First-principles data

We ran PBEsol on H_{i} in ZnInGaO4 (IGZO) in R3m, rhombohedral (ordered model, q = +1) (remark: its small supercell probably lowers the symmetry; rough, as an atom is too loosely held to be harmonic) and found that its on-site IFC of H (softest axis) is 1.6 eV/Å², its intermediate principal on-site spring constant k_mid of hydrogen is 1.7 eV/Å² and its maximum principal value of the onsite force-constant tensor Φii of the hydrogen atom is 43.2 eV/Å².

We ran PBEsol on C substituting for Si at the coincidence interface of C54 TiSi2(001) with Si-terminated 3C-SiC(111) (one solute atom per 0.59 nm², matched at 3:7 surface cells, rotated by 10.7°, SiC strained by 1.6% and 1%, with a the shortest axis and c the longest) (remark: the same calculation in r2SCAN missed its lab check; an idealized interface, with no sites tried inside the SiC; includes a transfer of charge that parted faces wouldn't have) and found that its Rice-Wang change in cleavage work per impurity atom (negative when embrittling), impurity left on the SiC side of the cleaved interface is 0.83 eV.